Calculated properties

formula & case & method & remark & result \\
\hline
Al$_2$O$_3$/In-terminated InP(001) & model's 26 Al atoms bonded to five O in the amorphous Al2O3 in a stack & PBEsol on HSE06 geometries & atoms' shifts narrowly missed their lab check; one small model of the interface; the frozen core made Al's shifts 12% off in test molecules & mean initial-state Al 2p binding-energy shift (relative to the mean line inside the amorphous Al2O3) 0.01 eV; lowest initial-state Al 2p binding-energy shift (relative to the mean line inside the amorphous Al2O3) -0.55 eV; highest initial-state Al 2p binding-energy shift (relative to the mean line inside the amorphous Al2O3) 0.57 eV \\
amorphous InGaZnO$_4$ capped with amorphous Al$_2$O$_3$ & model's 8 Al atoms bonded to six O in the amorphous Al2O3 in a stack & PBEsol on HSE06 geometries & atoms' shifts narrowly missed their lab check; one small model of the interface; the frozen core made Al's shifts 12% off in test molecules & mean initial-state Al 2p binding-energy shift (relative to the mean line inside the amorphous Al2O3) -0.11 eV; lowest initial-state Al 2p binding-energy shift (relative to the mean line inside the amorphous Al2O3) -0.95 eV; highest initial-state Al 2p binding-energy shift (relative to the mean line inside the amorphous Al2O3) 0.62 eV \\
W(110)/a-Al$_2$O$_3$/W(110) & model's 3 Al atoms bonded to three O and two W in the amorphous Al2O3 in a stack & PBEsol on r²SCAN geometries & atoms' shifts narrowly missed their lab check; one small model of the interface; the stack has a lower, rebuilt form; the shift's zero is unsure by a few tenths of an eV; the frozen core made Al's shifts 12% off in test molecules & mean initial-state Al 2p binding-energy shift (relative to the mean line 3 to 5.5 Å from the metal in the amorphous Al2O3) -0.32 eV; lowest initial-state Al 2p binding-energy shift (relative to the mean line 3 to 5.5 Å from the metal in the amorphous Al2O3) -0.60 eV; highest initial-state Al 2p binding-energy shift (relative to the mean line 3 to 5.5 Å from the metal in the amorphous Al2O3) -0.03 eV \\
Al2O3 on GaN(0001) & model's 3 Al atoms bonded to six O in the amorphous Al2O3 in a stack & PBEsol on HSE06 geometries & atoms' shifts narrowly missed their lab check; one small model of the interface; the glass has partly ordered; the frozen core made Al's shifts 12% off in test molecules & mean initial-state Al 2p binding-energy shift (relative to the mean line inside the amorphous Al2O3) -0.09 eV; lowest initial-state Al 2p binding-energy shift (relative to the mean line inside the amorphous Al2O3) -0.38 eV; highest initial-state Al 2p binding-energy shift (relative to the mean line inside the amorphous Al2O3) 0.28 eV \\
amorphous Si$_3$N$_4$ capped with amorphous Al$_2$O$_3$ & model's 15 Al atoms bonded to four O in the amorphous Al2O3 in a stack & PBEsol on HSE06 geometries & atoms' shifts narrowly missed their lab check; one small model of the interface; the frozen core made Al's shifts 12% off in test molecules & mean initial-state Al 2p binding-energy shift (relative to the mean line inside the amorphous Al2O3) -0.06 eV; lowest initial-state Al 2p binding-energy shift (relative to the mean line inside the amorphous Al2O3) -0.95 eV; highest initial-state Al 2p binding-energy shift (relative to the mean line inside the amorphous Al2O3) 0.41 eV \\
Al2O3 on cation-terminated In0.5Ga0.5As(001) & model's 29 Al atoms bonded to four O in the amorphous Al2O3 in a stack & PBEsol on HSE06 geometries & atoms' shifts narrowly missed their lab check; one small model of the interface; the alloy is an ordered stand-in; the frozen core made Al's shifts 12% off in test molecules & mean initial-state Al 2p binding-energy shift (relative to the mean line inside the amorphous Al2O3) -0.10 eV; lowest initial-state Al 2p binding-energy shift (relative to the mean line inside the amorphous Al2O3) -0.79 eV; highest initial-state Al 2p binding-energy shift (relative to the mean line inside the amorphous Al2O3) 0.59 eV \\
Al$_2$O$_3$/As-terminated GaAs(001) & model's 2 Al atoms bonded to five O and one As in the amorphous Al2O3 in a stack & PBEsol on HSE06 geometries & atoms' shifts narrowly missed their lab check; one small model of the interface; the frozen core made Al's shifts 12% off in test molecules & mean initial-state Al 2p binding-energy shift (relative to the mean line inside the amorphous Al2O3) 0.07 eV; lowest initial-state Al 2p binding-energy shift (relative to the mean line inside the amorphous Al2O3) -0.23 eV; highest initial-state Al 2p binding-energy shift (relative to the mean line inside the amorphous Al2O3) 0.37 eV \\
Al2O3 on Al0.25Ga0.75N(0001) & model's 6 Al atoms bonded to three O and one N in the amorphous Al2O3 in a stack & PBEsol on HSE06 geometries & atoms' shifts narrowly missed their lab check; one small model of the interface; the glass has partly ordered; the frozen core made Al's shifts 12% off in test molecules; includes this model's interface dipole & mean initial-state Al 2p binding-energy shift (relative to the mean line inside the Al0.25Ga0.75N) 0.44 eV; lowest initial-state Al 2p binding-energy shift (relative to the mean line inside the Al0.25Ga0.75N) 0.31 eV; highest initial-state Al 2p binding-energy shift (relative to the mean line inside the Al0.25Ga0.75N) 0.53 eV \\